Calculated properties

hexagonal BN, Be–vacancy defect pair (BeB–VB), at the measured lattice, charge -1, spin 1/2, about C1 symmetry, nucleus: B with 3 N at 1.42 to 1.50 Å, 4.08 Å from the atom with the most spin by r²SCAN on HSE06 geometries => ¹¹B quadrupolar coupling constant C$_{Q}$ 3.22 MHz, spin-up minus spin-down electron count in the atom's Voronoi cell 0.009 electrons